formula; space group; system; functional; remark; total magnetic moment per cell [μ_B]; largest single-site spin moment (m_max) [μ_B]
Hf₃Ge₃N₈; Imm2; substitutional carbon on the nitrogen site (next to 2 Ge and 2 Hf), 1 out of 16; r2SCAN meta-GGA; -; 1; 0.391
Al₂InP₂As; P3m1; substitutional sulfur on the phosphorus site (next to 4 Al), 1 out of 8; r2SCAN meta-GGA; doubtful; 0.007; 0.000
hexagonal CdTe; -; neutral cadmium-on-tellurium antisite, 36-site supercell; mBJ; -; 2; 0.136
theta-Al₂O₃; -; neutral aluminum vacancy defect (6-fold site), 30-site supercell; DFT (PBEsol); -; 3; 0.429
Zn₂CdMgO₄; Amm2; substitutional silver on the cadmium site, with 25% silver; r2SCAN+D3(BJ)-ATM; -; 1; 0.303
AlGaN₂; P3m1; neutral aluminum vacancy defect (site 2 of 3), 48-site supercell; PBE+D3(BJ); -; 3; 0.264
AlIn₃O₆; R3; substitutional zinc on the aluminum site, 1 out of 4; SCAN; -; 1; 0.110
Al₅Cr; P6₃22; substitutional iron on the chromium site, 1 out of 6; DFT (PBE); doubtful; 0.010; 0.007
In2PAs; P-4m2; neutral In vacancy, 32-atom cell; DFT (PBEsol); doubtful; 0.161; 0.007
Rb₃As₅O₉; P31m; substitutional silicon on the arsenic site (site 1 of 2), 1 out of 10; DFT (PBEsol); -; 1; 0.085
Ta2O5; Pmmn; Hf substituting for Ta, 12.5% Hf; DFT (PBEsol); doubtful: the moment doesn't fit the electron count, so bands are partly filled on this k-mesh; 0.746; 0.120
CuAlCr4S8; I-4m2; Cd substituting for Cr, 1 in 8; r2SCAN+rVV10; -; 20; 2.766
InAlO₃; R32; neutral indium vacancy defect, 40-site supercell; revPBE; -; 3; 0.388
SnSi5C6; P3m1; B substituting for C (site 6 of 6), 1 in 24; SCAN; doubtful; 0.249; 0.038
Ga₂Al₂AsPSb₂; Pm; neutral antimony vacancy defect (site 2 of 2), 32-site supercell; HSE06 hybrid DFT; doubtful; 0.000; 0.000
ZnO; P3m1; neutral Zn vacancy, 36-atom cell; DFT-LDA; doubtful: the moment doesn't fit the electron count, so bands are partly filled on this k-mesh; 1.068; 0.122